With LDA, we obtain for CdHgZn2S2Se2 in P3m1 (superlattice, 2/2 stacking) a volume per atom of 23.1 Å^3/atom.
With PBEsol, we obtain for Ti2Cr2CN3 in Cmm2 (2 + 2 superlattice) a volume per atom of 8.9 Å^3/atom.